1. HfO2 (polar orthorhombic, No. 29) doped with Ca and Mo on 6.25% and 6.25% of the cation sites respectively, unstressed, one Hf28Ca2Mo2O64 SQS, uniform polarization inversion, polar → tetragonal → reversed polar: r2SCAN (remark: the same calculation in r2SCAN+rVV10 missed its lab check; real films switch at far lower fields) Ec,int from the path's maximum slope, forward direction 7.8 MV/cm, intrinsic coercive field from the maximum slope of the switching path, backward 9.2 MV/cm
2. yttrium- and gallium-doped Pca2_1 ZrO2 with the two dopants on 3.12% and 3.12% of the cation sites respectively and 1.56% of the O sites vacant for charge compensation, no applied stress, Zr30YGaO63 quasirandom supercell (one configuration), homogeneous reversal via polar-spacer layer interchange: r2SCAN (remark: the same calculation in r2SCAN+rVV10 missed its lab check; real films switch at far lower fields) Ec,int from the path's maximum slope, forward direction 6.3 MV/cm, intrinsic coercive field from the maximum slope of the switching path, backward 4.8 MV/cm
3. Pca2₁ ZrO2 with 6.25% Cr on cation sites, compensated by vacancies on 1.56% of O sites, no applied stress, Zr30Cr2O63 quasirandom supercell (one configuration), homogeneous reversal via polar-spacer layer interchange: r2SCAN (remark: the same calculation in r2SCAN+rVV10 missed its lab check; real films switch at far lower fields) Ec,int from the path's maximum slope, forward direction 8.4 MV/cm, intrinsic coercive field from the maximum slope of the switching path, backward 5.1 MV/cm
4. wurtzite Al0.67Sc0.33N with Zn on 4.17% of the cation sites and Ti on 4.17% of the cation sites, stress-free, one quasi-random Al28Sc16Ti2Zn2N48 cell, uniform polarization reversal through the layered hexagonal structure: r²SCAN+rVV10 (remark: this method missed its lab check; probably an upper bound; real films switch at far lower fields) Ec,int from the path's maximum slope, forward direction 9.5 MV/cm, intrinsic coercive field from the maximum slope of the switching path, backward 8.6 MV/cm